Task: estimate the DFT (r2SCAN) result for trigonal Cs2HfF6 [P-3m1].
Answer: maximum polar LO phonon wavenumber 532 1/cm

Q: What does r2SCAN and r2SCAN+rVV10 give for Ga2Te2Se [Cc]?
A: The maximum polar LO phonon wavenumber is 280 1/cm.